Simulation summary

| formula | case | method | remark | segregation energy at the most stable site, relative to a substitutional site in bulk CoSi2 (negative = favorable segregation) [eV] |
|---|---|---|---|---|
| Cu on the Si site at the Σ11 (113)[1-10] symmetric tilt grain boundary in fluorite CoSi2 | 1 solute atom per 0.94 nm² | GGA-PBEsol | not checked against measurements | -1.22 |